PET-OMat-S (machine-learned potential) run on Al3PSb2 [Imm2], +3% biaxial strain in the (001) plane finished: energy relative to the unstrained structure = 12.67 meV per atom, average in-plane normal stress (+ tensile, − compressive) = 2.443 GPa
MACE-MPA-0 (machine-learned potential) run on ZnNiRuY2 [Imm2], +2% biaxial strain in the (001) plane, other dimensions held finished: energy relative to the unstrained structure = 9.042 meV per atom, average in-plane normal stress (+ tensile, − compressive) = 3.547 GPa
PET-OMat-S (machine-learned potential) run on RbSnInBr4Cl2 [C2], -0.8% biaxial strain in the (001) plane finished: energy relative to the unstrained structure = 0.387 meV per atom, average in-plane normal stress (+ tensile, − compressive) = -0.202 GPa
r2SCAN run on AgP2 [P2_1/c], +2% biaxial strain in the (100) plane finished: energy relative to the unstrained structure = 6.363 meV per atom, average in-plane normal stress (+ tensile, − compressive) = 2.639 GPa
MACE-MPA-0+D3(BJ) (machine-learned potential) run on pseudocubic Si3P4 [P-43m], -0.75% biaxial strain in the (110) plane finished: energy relative to the unstrained structure = 1.086 meV per atom, average in-plane normal stress (+ tensile, − compressive) = -1.294 GPa
rigid-ion Morse (force field) run on body-centered tetragonal ZnO, +2.4% uniaxial strain along [001], other dimensions held finished: energy relative to the unstrained structure = 4.970 meV per atom, axial stress under uniaxial loading (tensile positive) = 5.341 GPa
PBEsol run on Ga4NP2As [Cm], +1.2% biaxial strain in the (001) plane finished: energy relative to the unstrained structure = 2.695 meV per atom, average in-plane normal stress (+ tensile, − compressive) = 1.958 GPa
LDA run on SnO [Pmn2_1], +2.25% shear strain between [100] and [010] finished: energy relative to the unstrained structure = 0.201 meV per atom, shearing stress = 0.157 GPa
r2SCAN run on Ba2BiTaO6 [C2/m], +1% uniaxial strain along [001] finished: energy relative to the unstrained structure = 0.829 meV per atom, axial stress under uniaxial loading (tensile positive) = 1.690 GPa
PBEsol run on TlCs3F4 [R3m], +2% biaxial strain in the (0001) plane, other dimensions held finished: energy relative to the unstrained structure = 3.008 meV per atom, average in-plane normal stress (+ tensile, − compressive) = 0.889 GPa
r2SCAN run on GaCuMg4 [I422], -1.5% biaxial strain in the (100) plane (remark: doubtful) finished: energy relative to the unstrained structure = 1.642 meV per atom
vdW-DF2 run on Mg5BaP4 [P-3m1], +2.25% uniaxial strain along [1-100] finished: energy relative to the unstrained structure = 1.052 meV per atom, axial stress under uniaxial loading (tensile positive) = 0.795 GPa